Crystal  System  Functional  Remark  Mean size of the quadrupole coupling C_Q of ¹⁷O (over all) [MHz]  Mean size of the quadrupole coupling C_Q of ¹⁷O (over the 43 bonded to 3 metals) [MHz]  Mean size of the quadrupole coupling C_Q of ¹⁷O (over the 53 bonded to 4 metals) [MHz]
am-InGaZnO4  96 O atoms, defect-free quenched configuration #5  HSE06 on r²SCAN geometries  such values missed their lab check; a learned potential made the glass  3.69  4.93  2.68